Computed values

Q: What does PBEsol + Landauer transport give for the Co-decorated (10-12)[1-210] symmetric tilt grain boundary in hcp Ru (replacing Ru, 5.84 solute atoms per nm²) (remark: the same calculation in r2SCAN missed its lab check on pure metals' clean boundaries; what a magnetic solute adds depends strongly on the functional; the functionals differ on the solute's moment; may not be converged)?
A: The ΔγGB (specific resistance change from the clean GB) is -0.065 fΩ m², the specific resistance is 0.479 fΩ m², the mean electron reflectivity is 45.3 % and the conductance per area from the Landauer formula is 0.9472 ×10¹⁵ S/m².

Task: estimate the r2SCAN + Landauer transport result for the Cl-decorated Σ5 (210)[001] symmetric tilt grain boundary in bcc Mo (replacing Mo, 1.13 solute atoms per nm²) (remark: this method missed its lab check on pure metals' clean boundaries; may not be converged).
Answer: ΔγGB (specific resistance change from the clean GB) -0.045 fΩ m², specific resistance 0.901 fΩ m², mean electron reflectivity 52.2 % and conductance per area from the Landauer formula 0.5795 ×10¹⁵ S/m²

Q: What does PBEsol + Landauer transport give for Zn at the Σ3(112)[1-10] symmetric tilt GB in fcc Cu (replacing Cu, 3.19 solute atoms per nm²) (remark: the same calculation in r2SCAN missed its lab check on pure metals' clean boundaries; may not be converged)?
A: The ΔγGB (specific resistance change from the clean GB) is 0.017 fΩ m², the specific resistance is 0.121 fΩ m², the mean electron reflectivity is 12.0 % and the conductance per area from the Landauer formula is 0.9934 ×10¹⁵ S/m².